Simulation summary

Task: estimate the MACE-MPA-0 (machine-learned potential) result for CrTiCN (Cm) (biaxially strained by -2.4% in the (001) plane).
Answer: average volume per atom 8.5 Å³/atom

Q: What does MACE-MPA-0 (machine-learned potential) give for VHf2NbC4 (Pmmm) (-1% biaxial strain in the (001) plane)?
A: The average volume per atom is 11.3 Å³/atom.

Task: estimate the LDA result for In2AlP2As (Cm) (+2% uniaxial strain along [010]).
Answer: average volume per atom 24.3 Å³/atom

Q: What does GGA-PBE give for ordered K$_{0.5}$Na$_{0.5}$NbO$_{3}$ (R3m)?
A: The average volume per atom is 13.0 Å³/atom.